Simulation summary

Li7MgGa3Al4O15 [C2/m] / DFT-r2SCAN / magnetic moment 0.00 μB per atom
MnAu3Sn4(10-10) surface [P-3m1] / RPBE / adsorption energy of CO by RPBE -0.78 eV
Mg3Cu2(221) surface [P4132] / DFT-r2SCAN / surface energy 1.04 J/m²
Ta12Sb3Se2 [Cmmm] / DFT-r2SCAN / density 12.62 g/cm³ / energy above competing phases 157 meV/atom / cohesive energy 6.51 eV/atom / states at Fermi level 0.78 per eV per atom
BeGeN2(320) surface [Pna21] / DFT-r2SCAN (remark: may be polar) / surface energy 2.36 J/m²
Ca2AcPI4 [P3m1] / HSEsol / magnetic moment 0.00 μB per atom
FeCo8 [I4/mmm] / DFT-r2SCAN / density 8.88 g/cm³ / energy above competing phases 44 meV/atom / cohesive energy 4.73 eV/atom / states at Fermi level 0.72 per eV per atom
Sn7GeO16 [Immm] / DFT-HSE06 / calculated band gap 2.84 eV
HfNbBC(111) surface [Cmcm] / DFT-r2SCAN / surface energy 2.32 J/m²
SrAl2Te4 [I422] / r2SCAN+rVV10 / volume 33.1 Å³ per atom
SrLa2Co2ThO8 [P4/nbm], (113) surface / DFT-r2SCAN / ionization energy 4.57 eV
C3H10PO3N [P21] / r2SCAN+rVV10 / shear modulus 9 GPa / Young's modulus 23 GPa
La2HfTe4Se [Pnma] / r2SCAN+rVV10 / density 7.45 g/cm³ / cohesive energy 5.14 eV/atom
Ir6CdSn2B3(0001) surface [P-62m], slab: large / DFT-r2SCAN / adsorption energy of H by r2SCAN -0.54 eV / adsorption energy of S by r2SCAN -1.64 eV / adsorption energy of H less that of S by r2SCAN 1.10 eV
BaLu2S4 [Pnma] / DFT-HSE06 / calculated least direct gap 2.59 eV / calculated band gap with spin-orbit coupling 2.56 eV
Rb3Nb8O12 [I4mm] / DFT-r2SCAN / density 5.77 g/cm³ / energy above competing phases 64 meV/atom / cohesive energy 6.13 eV/atom / states at Fermi level 0.20 per eV per atom